Simulation summary

crystal & system & method & remark & relative energy of the parent bulk polymorph, referenced to bulk monoclinic P21/c [meV per cation] \\
\hline
slab model of the orthorhombic Pbcn ZrO$_2$ (110) surface (free-standing, 4 cation layers) & indexing cell 5.0 Å × 5.6 Å × 5.2 Å, H$_2$O uptake of 3 per 39 Å² per side & r²SCAN+rVV10 & not checked against measurements & 142.5 \\
suspended 5-cation-layer-thick membrane cut parallel to the (011) plane of polar orthorhombic HfO$_2$ (Pmn2_1) & indexed on a 3.4 × 5.1 × 3.8 Å cell, with 1 × (OH⁻ added on the positive face and H⁺ added on the negative face) per 43 Å² cell, faces named by its polarization as cut & one-shot HSE06 on r²SCAN+rVV10 orbitals and geometries & not checked against measurements & 136.2 \\
a free-standing (110) film of 6 cation layers cut from tetragonal (P42/nmc) Hf0.5Zr0.5O2 & indexed on a 3.6 × 3.6 × 5.2 Å cell, Hf and Zr in alternate planes, with 1 × (O replaced by NH) on each face per 26 Å² cell & HSE06 on r²SCAN+rVV10 geometries & not checked against measurements & 124.8 \\